Crystal	Symmetry	System	Functional	net magnetic moment of the simulation cell (spin only) [Bohr magnetons]	Maximum atom-resolved spin moment [Bohr magnetons]
CaCsN$_3$O$_6$	R3	Cs$_{i}$[0] defect, 44-atom cell	DFT (r2SCAN)	1	0.077